Calculated properties

gaseous ZrCp(OH)2 (name: (cyclopentadienyl)dihydroxozirconium) was studied in binary-encounter-Bethe (BEB) theory on G0W0 levels//ωB97X-D3(BJ) (remark: not checked against measurements), where its total electron-impact ionization cross section at 8 eV equals 0.501 Å², its total electron-impact ionization cross section at 10 eV equals 1.23 Å², its total electron-impact ionization cross section at 12 eV equals 2.39 Å², its total electron-impact ionization cross section at 15 eV equals 4.93 Å², its total electron-impact ionization cross section at 20 eV equals 9.38 Å² and its total electron-impact ionization cross section at 30 eV equals 15.6 Å².